Y3NbO7 (space group Cmcm) ((001) in-plane biaxial strain of +2.4%) was studied in DFT-PBEsol, where its volume equals 13.2 Å³ per atom.